First-principles data

| Formula | Symmetry | Case | Theory | ¹⁴N nuclear quadrupole coupling constant [MHz] | Local spin population from Voronoi analysis [electrons] |
|---|---|---|---|---|---|
| cubic boron nitride | - | B-on-N antisite (BN), charge -1, spin 1/2, about C3v symmetry, nucleus: N with 4 B at 1.56 Å, 5.18 Å from the atom with the most spin, mean of 3 alike | r2SCAN on HSE06 geometries | -0.03 | 0.004 |
| wurtzite AlN | P63mc | Ti on Al's site, charge -1, spin 1, about C3v symmetry, nucleus: N with 3 Al at 1.83 to 1.85 Å and 1 Ti at 2.07 Å, 2.07 Å from the atom with the most spin, mean of 3 alike | r2SCAN on HSE06 geometries | -0.62 | 0.046 |
| wurtzite gallium(III) nitride | #186 | Li–Si complex (LiGa–SiGa), charge +1, spin 1, about C1 symmetry, nucleus: N with 3 Ga at 1.94 to 1.95 Å and 1 Li at 2.31 Å, with the most spin, mean of 2 alike | r2SCAN on HSE06 geometries | 3.25 | 0.655 |